Simulation summary

According to SOGGA, a neutral Pd antisite on the Cu site (next to 2 Cu and 10 Pd) in Pd13Cu3 (space group No. 38) (32-atom cell, Pd-rich growth conditions) (remark: doubtful: it includes the strain energy of another functional's geometry) has a formation energy E_f of -0.02 eV.
At the DFT-HSE06 level, a neutral Pd-site vacancy in ZrPd2Sb (space group No. 194) (32-atom supercell, referenced to the pure elements) (remark: doubtful: it includes the strain energy of another functional's geometry) shows a formation energy E_f of 1.39 eV.